Simulation summary

Formula & Symmetry & Theory & Remark & Magnetic moment per atom [μB/atom] \\
\hline
monoclinic Mg$_{4}$SiN$_{4}$ & #11 & r²SCAN & - & 0.00 \\
rhombohedral silver palladium oxide Ag$_{2}$PdO$_{3}$ & #155 & r²SCAN & - & 0.00 \\
orthorhombic thallium zinc telluride Tl$_{2}$Zn$_{3}$Te$_{4}$ & #72 & r2SCAN+rVV10 & - & 0.00 \\
Rb4Bi4O11F & I4/mmm & r2SCAN+rVV10 & - & 0.00 \\
cubic K$_{20}$NaGe$_{5}$O$_{4}$ & #216 & r²SCAN & - & 0.00 \\
orthorhombic osmium beryllium germanide OsBeGe & #43 & r²SCAN & - & 0.00 \\
orthorhombic barium iron nitride BaFeN$_{3}$ & #63 & PBEsol & the magnetic order is undecided & 0.00 \\
rhombohedral Li$_{2}$Ta$_{2}$TeO$_{9}$ & #161 & r²SCAN & - & 0.00 \\
orthorhombic cadmium titanium oxide CdTiO$_{3}$ & #62 & r²SCAN & - & 0.00 \\
trigonal tantalum niobium vanadium germanide Ta$_{2}$Nb$_{2}$V$_{7}$Ge & #164 & PBEsol & - & 0.00 \\
tetragonal indium tin telluride InSnTe$_{2}$ & #123 & r2SCAN+rVV10 & - & 0.00 \\
tetragonal copper manganese nitride CuMn$_{3}$N$_{4}$ & #139 & r²SCAN & - & 0.00 \\